{"compound": "bismuth nickel indium oxide BiNi₂InO₆", "space_group": "R3, rhombohedral", "system": "element: Ni", "method": "PBEsol+U+V (U and V by linear response)", "E_g (PBEsol+U+V) [eV]": 0.57}